DFT results

HSE06 predicts that an O atom (bonded to 3 Ga at 1.83 to 1.93 Å; 5.3 Å into the β-Ga2O3 from the interface) in a stack of amorphous SiO2 film on a β-Ga2O3(010) substrate (remark: one small model of the interface) has an intrinsic-atomic-orbital (IAO) charge of O (ground state) of -0.76 e.

LAK + Landauer transport gives B at the [1-10]-tilt Σ11 (113) symmetric grain boundary in fcc Cu (interstitial solute, areal density 1.18 nm⁻²) (remark: the same calculation in r2SCAN missed its lab check on pure metals' clean boundaries; may not be converged) a specific resistance added to the clean boundary's of 0.0907 fΩ m², a specific resistance of 0.158 fΩ m², a mean electron reflection probability of 15.1 % and a Landauer conductance per area of 0.9602 ×10¹⁵ S/m².

r²SCAN predicts that the 180° domain boundary on (31-40) in wurtzite SiC (IDB* wall with one kink per 3.5 unit cells, moving by kink propagation, +2% biaxial strain in the basal plane) (remark: not checked against measurements) has a wall energy of 462.9 mJ/m², a barrier for the whole wall to move one step of 258.4 mJ/m² and a change in polarization across the wall of 366.5 μC/cm².

a collision-limit estimate on ωB97M(2)//PBE0-D3(BJ) predicts that the gas-phase reaction W(CO)5(SMe2) → W(CO)5 + Me2S (remark: not checked against measurements) has a log10 of an upper bound on the high-pressure rate constant in s⁻¹ (200 °C) of 0.1, a log10 of an upper bound on the high-pressure rate constant in s⁻¹ (300 °C) of 3.4 and a log10 of an upper bound on the high-pressure rate constant in s⁻¹ (400 °C) of 5.6.

ωB97M-V//r2SCAN+rVV10 gives the reaction C2H5O* + H* → EtOH at a full inhibitor layer of ethanol (bound by EtOH + OH* → C2H5O* + H2O; 5.9 per nm²) on amorphous HfO2 with 6.7 OH per 100 Å² of surface (1.19 nm² supercell) (remark: r2SCAN+rVV10 missed its lab check on layers' densities and losses; one patch of a glass that a learned potential made) an activation barrier of 0.62 eV, a reaction energy (to the adsorbed products) of 0.15 eV, a reaction energy (to the separated products) of 1.12 eV and a desorption energy of the gaseous product of 0.97 eV.

LAK + Boltzmann transport with a constant mean free path predicts that anti-Th3P4-type La4Sb3 (relaxed using the r2SCAN functional) (remark: the same calculation in r2SCAN missed its lab check; without dispersion, so weakly bound layers or chains may lie too far apart; the mean Hall coefficient's sign depends on the scattering that is assumed) has an ordinary weak-field Hall coefficient at 295 K (negative if electron-like) of -2.23 ×10⁻¹⁰ m³/C.

HSE06 on r2SCAN geometries gives an O atom (bonded to 2 In and 2 Zn; 2.86 Å from the defect) at an O vacancy holding one H (charge +1; as H on metal; the missing O was bonded to 2 In and 2 Zn; nearest metals In at 2.1 Å, Zn at 2.2 Å, Zn at 2.6 Å, In at 2.6 Å and Zn at 3.3 Å) in amorphous In-Zn oxide (In:Zn = 2:1) (remark: such values missed their lab check; a learned potential made the glass) a quadrupole coupling C_Q of ¹⁷O of -1.26 MHz.

r2SCAN+rVV10//rev-vdW-DF2 gives CH2C on the Co/Si-terminated (110) surface of CoSi2 (remark: the same calculation in rev-vdW-DF2 missed its lab check) a formation energy (against CH4(g) and H2(g)) of 2.71 eV.

transition-state theory on rev-vdW-DF2//r2SCAN+rVV10 (no better than guessing on published processes) gives the initial uptake of tetrakis(dimethylamido)molybdenum after the inhibitor aniline (100 Pa; a full layer wherever it stays) on TiN(100) (bare) versus OH-terminated a-Al2O3 at 7.2 per nm² (10 Pa precursor partial pressure) (remark: this method missed its lab check on sticking probabilities; first steps on ideal surfaces, not a film's selectivity; one patch of a glass that a learned potential made; the slab has a lower form; this approach missed its lab check on selectivity; uptake on TiN(100) is rough) a log10 of the uptake rate on TiN(100) over that on Al2O3 (150 °C) of -56.9, a log10 of the uptake rate on TiN(100) over that on Al2O3 (250 °C) of -47.4 and a log10 of the uptake rate on TiN(100) over that on Al2O3 (350 °C) of -40.1.

RPBE on r2SCAN geometries predicts that tin diffusion via vacancies in titanium disilicide (TiSi2) [Fddd] (substitutional on the Si site, paired with V_Si, lattice parameters a < b < c) (remark: the same calculation in r2SCAN missed its lab check) has an activation energy of diffusion at a fixed vacancy concentration of 0.47 eV.

r2SCAN+rVV10 predicts that wz-AlN:B (8.33 at.% of cations) with B in unbroken [0001] columns (monodomain state, Al44B4N48 cell at its equilibrium lattice parameters) has a clamped-ion piezoelectric constant e33 of -0.43 C/m², an internal-strain part of the piezoelectric constant e33 of 1.91 C/m² and a clamped-ion elastic constant C33 of 492 GPa.

r2SCAN+rVV10 gives a free-standing (101) film of 6 cation layers cut from tetragonal (P42/nmc) Hf0.5Zr0.5O2 (indexed on a 3.6 × 3.6 × 5.2 Å cell, Hf and Zr in alternate planes, bare, doped with 2 La for Hf and 1 O vacancy per 45 Å² cell, dopants in the middle layers) (remark: not checked against measurements; includes the doped film's leaving its phase) a mean effective coordination number of La of 7.75, a mean bond length of La of 2.450 Å, a mean Bader charge of La of 2.16 e, a shortest distance from La to La of 3.70 Å, a shortest distance from La to O vacancy of 4.04 Å and a mean change in the bond vectors far from the dopants of 0.51 Å.

LAK on r2SCAN geometries gives a Zn atom (neighbours O at 1.97, 2.00 and 2.01 Å; H at 1.72 Å; nearest metal Zn at 2.77 Å; 1.72 Å from the defect) at interstitial H (charge -1; as H on metal; nearest metals Zn at 1.7 Å, Zn at 1.8 Å, Ga at 3.0 Å, Ga at 3.0 Å and Zn at 3.2 Å) in amorphous InGaZnO4 (remark: such values missed their lab check; a learned potential made the glass; usually not the lowest form at this charge) a quadrupole coupling C_Q of ⁶⁷Zn of 32.1 MHz and a field-gradient asymmetry η of 0.35.

r²SCAN gives Ru on Si's site in zinc-blende GeSi [F-43m] (ordered model, neutral) an on-site force constant of Ru (in any direction) of 17.0 eV/Å².

harmonic transition-state theory on optB88-vdW//rev-vdW-DF2 gives the reaction Mo(HF)(NH)F5* → Mo(NH)F5* + HF* on Mo/N-terminated β-Mo2N(001) (remark: the same calculation in rev-vdW-DF2 missed its lab check on barriers; only an estimate, as no saddle converged) a log10 of the backward rate constant in s⁻¹ (300 °C, per site at unit coverages) of 9.7.

r2SCAN+rVV10 predicts that α-cristobalite SiO2(101) (4.9 single silanols per nm²) with adsorbed AsCl3 (adsorbed as the whole molecule, 0.61 per square nanometre) has a shortest hydrogen bond (O-H···Cl, from the surface's H to the acceptor) of 2.26 Å and a largest change in As-Cl bond length on adsorption of 0.070 Å.

r2SCAN-D4//ωB97X-D3(BJ) gives the gas-phase dissociative ionization e⁻ + ZrCp2Cl2 → ZrCpCl2 + Cp⁺ + 2 e⁻ (remark: not checked against measurements) a thermochemical threshold energy at 0 K of 11.73 eV.

LDA predicts that a SrTiO3-based perovskite alloy with 3 La on the Sr sublattice and 3 Al on the Ti sublattice per 8 formula units (single-domain crystal at 0 K modeled by one zero-stress SQS, strain held fixed, space group P1, pseudocubic lattice constants a ≤ b ≤ c) (remark: the same calculation in r2SCAN+rVV10 missed its lab check; a very soft mode makes the permittivity uncertain along one axis; omits the quantum motion that keeps real SrTiO3 non-polar) has a mean static permittivity of 69.3, a static permittivity along a of 70.7, a static permittivity along b of 97.3 and a static permittivity along c of 39.8.

ωB97M(2)//PBE0-D3(BJ) predicts that the gas-phase reaction InMe3(C2H4) → InMe3 + C2H4 (remark: this method missed its lab check; a ligand is only loosely held) has a bond dissociation enthalpy at 298 K of 26.6 kJ/mol.

HISS gives a vacancy of O in HfZrO4 [Pc] (on the O site with 2 Hf + 2 Zr neighbours at a mean 2.19 Å, net spin 1 μB at charge +1 and 0 μB at charge 0, in a metastable form at charge +1) (remark: such values missed their lab check) an emission width at 0 K (electron capture at charge +1) of 0.49 eV.

scalar-relativistic LDA gives the aluminum–indium neutral-atom pair in isolation (lowest electronic state found, classical scattering, repulsive part of the potential, vs. center-of-mass energy) (remark: not checked against measurements) a momentum-transfer cross section (at 100 eV) of 3.74 Å², a momentum-transfer cross section (at 300 eV) of 2.29 Å², a momentum-transfer cross section (at 1000 eV) of 1.15 Å² and a momentum-transfer cross section (at 3000 eV) of 0.548 Å².

PBEsol on rescaled r2SCAN geometries gives an unsupported nanowire of diameter 1.33 nm with its axis along [0001], made of tungsten carbide (WC) [P-6m2] (38 atoms per unit cell, composition W19C19) (remark: not checked against measurements; partly reconstructed from the ideal cut) an excess energy over the bulk crystal (0 K) of 0.759 eV/atom and an excess energy per nominal surface area (0 K) of 3.91 J/m².

transition-state theory with Eckart tunneling on r2SCAN-D4//ωB97X-D3(BJ) gives the gas-phase oxidative addition Mo(C6H6)(CO)2 + NH3 → MoH(C6H6)(NH2)(CO)2 (remark: the same calculation in ωB97M-V missed its lab check on rates; may be far slower at low pressure; the pair may be trapped as a complex) a log10 of the rate constant in cm³ molecule⁻¹ s⁻¹ (100 °C, high-pressure limit) of -15.6, a log10 of the rate constant in cm³ molecule⁻¹ s⁻¹ (200 °C, high-pressure limit) of -15.1, a log10 of the rate constant in cm³ molecule⁻¹ s⁻¹ (300 °C, high-pressure limit) of -14.7 and a log10 of the rate constant in cm³ molecule⁻¹ s⁻¹ (400 °C, high-pressure limit) of -14.4.

RPBE predicts that the Σ5 (110)/(7-10)[001] asymmetric tilt grain boundary in bcc Ta (remark: not checked against measurements; may depend on the cell's size) has a work of separation of 3.18 J/m².

r2SCAN + Boltzmann transport with a constant relaxation time gives CaPdAl [Pbcm] (structure optimized with r2SCAN, axes chosen so that b > a > c) (remark: this method missed its lab check on Hall coefficients for a constant mean free path; so anisotropic that a polycrystal's value can lie far from the mean) an ordinary weak-field Hall coefficient at 295 K (negative if electron-like) (field along a) of 0.065 ×10⁻¹⁰ m³/C, an ordinary weak-field Hall coefficient at 295 K (negative if electron-like) (field along b) of -6.57 ×10⁻¹⁰ m³/C, an ordinary weak-field Hall coefficient at 295 K (negative if electron-like) (field along c) of -7.83 ×10⁻¹⁰ m³/C and an ordinary weak-field Hall coefficient at 295 K (negative if electron-like) (averaged over directions) of -4.78 ×10⁻¹⁰ m³/C.

harmonic transition-state theory on RPBE//rev-vdW-DF2 gives the reaction Co(iPr-amd)* + O* → Co(CH3CH(CH2)NC(CH3)NCH(CH3)CH3)* + OH* on Co(0001) (iPr-amd: N,N'-diisopropylacetamidinate) a log10 of the forward rate constant in s⁻¹ (200 °C, per site at unit coverages) of -6.2, a log10 of the forward rate constant in s⁻¹ (300 °C, per site at unit coverages) of -3.0, a log10 of the forward rate constant in s⁻¹ (400 °C, per site at unit coverages) of -0.7 and a log10 of the backward rate constant in s⁻¹ (300 °C, per site at unit coverages) of 0.5.

ωB97M-V//ωB97X-D3(BJ) gives the gas-phase dissociative electron attachment e⁻ + Ta(SiMe3)Cl4 → TaCl4 + SiMe3⁻ (remark: not checked against measurements) a thermochemical threshold energy at 0 K of 1.17 eV.

r²SCAN gives the ruthenium interstitial (Ru_i) in wurtzite gallium(III) nitride [P63mc] (spin magnetic moments of 0 and 1 μB in charge states +2 and +1, respectively) (remark: one charge is never the lowest (negative U)) a mass-weighted displacement ΔQ between the charge states (+2/+1) of 2.70 amu^½ Å and a largest displacement of an atom between the charge states (+2/+1) of 0.20 Å.

PBEsol + dilute-defect thermodynamics gives a hafnium monovacancy (V_Hf) in dihafnium silicide (Hf2Si) [I4/mcm] (remark: the same calculation in r2SCAN missed its lab check on diffusion in compounds) an effective (Arrhenius) formation energy at 300 °C (stoichiometric crystal) of 4.01 eV, an effective (Arrhenius) formation energy at 300 °C (0.2 at.% excess Hf) of 5.16 eV and an effective (Arrhenius) formation energy at 300 °C (0.2 at.% excess Si) of 3.15 eV.

transition-state theory on r2SCAN+rVV10 gives the reaction O-H* + Ru(dmbd)(CO)3 → O-Ru(CO)3(dmbd·H)* (Ru(dmbd)(CO)3 = tricarbonyl(2,3-dimethylbutadiene)ruthenium) on amorphous Ta2O5 with 4.7 OH per 100 Å² of surface (10 Pa gas pressure, 1.27 nm² cell) (remark: this method missed its lab check on sticking probabilities; a lower path may exist; one patch of a glass that a learned potential made; the slab has a lower form) a Arrhenius activation energy of the reaction from the adsorbed state (250 °C) of 0.81 eV, a log10 of the prefactor of the reaction from the adsorbed state in s⁻¹ (250 °C) of 11.9, a log10 of the rate constant of the reaction from the adsorbed state in s⁻¹ (250 °C) of 4.1, a log10 of the reverse rate constant in s⁻¹ (250 °C) of 4.7 and a log10 of the forward rate per site in s⁻¹, ignoring the reverse reaction (250 °C) of 0.2.

r2SCAN on r2SCAN+rVV10 geometries gives the reaction Si-O + H2O → Si-OH + H-O of one molecule with one Si-O bond in Si28B6P4O75 model of BPSG with three B and two P for every 14 Si (at a typical Si–O–Si linkage of 128°, breaking bond 1.64 Å, target Si bonded to 4 O, leaving O to 2 Si) (remark: barely checked against measurements; the glass is a bond-switching model; probably about 0.2 eV too low, to judge by coupled cluster on molecules; a higher saddle may lie on the way) a transition-state energy (relative to the free gas and the empty glass) of 1.37 eV and an activation barrier (from the molecule's lowest state beside the bond) of 1.71 eV.

rev-vdW-DF2 predicts that an ordered monolayer of the alkyne C20H38 (Si-H* + R-C≡CH → Si-CH=CHR*, R = octadecyl) on Si(111), with one H on each top Si atom (5.21 molecules per nm², 2 per cell) has a number of gauche bonds in the tails of 0 per cell, a mean number of bonds to the surface of 1 per molecule and a mean bond length from the molecule's C to the surface's Si of 1.88 Å.